DFT results

tetragonal K2LiSbS4 (I-42m) / r²SCAN+rVV10 / mean electron mass: 1.80 m_e
triclinic BiHP4O12 (P-1) / r2SCAN meta-GGA / mean electron mass: 2.20 m_e